DFT results

Task: estimate the DFT (r2SCAN) result for an O atom (bonded to 3 In and 1 Zn; 3.25 Å from the defect) at an O vacancy (charge +2; the missing O was bonded to 2 In, 1 Ga and 1 Zn; nearest metals Ga at 2.1 Å, In at 2.4 Å, Zn at 2.6 Å, In at 2.8 Å and Zn at 3.2 Å) in amorphous InGaZnO4 (remark: such values missed their lab check; a learned potential made the glass; includes a lasting rearrangement of the glass).
Answer: quadrupole coupling C_Q of ¹⁷O -2.77 MHz and field-gradient asymmetry η 0.83

Task: estimate the r²SCAN+rVV10 result for the band of the antisymmetric deformation of CH3 bonded to O (2 modes per cell) at the reacting site after the step O-H* + Si(nPr)(OMe)3 → O-Si(nPr)(OMe)2* + MeOH on α-cristobalite SiO2(101) with 4.9 single silanols per nm² (1.6 nm² cell) (remark: such values missed their lab check in r2SCAN+rVV10; the product may have lower forms).
Answer: harmonic wavenumber (intensity-weighted mean) 1491 cm-1 and harmonic wavenumber with D in place of H 1075 cm-1